hydroxylated monoclinic HfO2(-111), with 2.3 terminal OH and 2.3 bridging OH per nm², C atom (in C6H15HfN2; bonded to 2 H, N and C) of the adsorbed product of the step O-Hf(NEtMe)3* → O-Hf(NEtMe)(NMeCHMe)* + HNEtMe (earlier: Hf(NEtMe)4 binds at O-H and loses NEtMe as HNEtMe), coverage 0.76 per nm² by PBEsol ΔSCF on r2SCAN+rVV10 geometries (remark: not checked against measurements; the product may have lower forms) → ΔBE(C 1s) vs. gas-phase TEMAHf (reference C bonded to 2 H, N and C) -0.13 eV